alpha-germanium telluride [#160] ((11-20) in-plane biaxial strain of +2%) was studied in PBEsol, where its incompressibility equals 36 GPa. In experiments on unstrained GeTe (R3m), the bulk modulus is 49.9 GPa.
Within PBEsol, CsCl-type potassium chloride is found to have an incompressibility of 22 GPa. When KCl (Pm-3m) is measured, the bulk modulus is 28.7 GPa (B2, high-pressure phase, extrapolated to zero pressure, static compression).